First-principles data

| Compound | System | Method | Core-level Mo 3d5/2 binding energy (from the Fermi level, calibrated to one measured line) [eV] | Core-level Mo 3d5/2 binding-energy shift (relative to the substrate's own line) [eV] | Initial-state part of the Mo 3d5/2 shift (relative to the substrate's own line) [eV] | Final-state (screening) part of the Mo 3d5/2 shift (relative to the substrate's own line) [eV] |
|---|---|---|---|---|---|---|
| Mo(110), with half a layer of O in threefold hollows (2×1) | surface Mo atom (bonded to 2 O and 10 Mo, and to N of the adsorbate; 0.9 Å below the adsorbate-free surface's top heavy atom) beside adsorbed atomic N, coverage 0.89 per nm² | r2SCAN ΔSCF on r2SCAN+rVV10 geometries | 228.58 | 0.68 | 0.79 | -0.11 |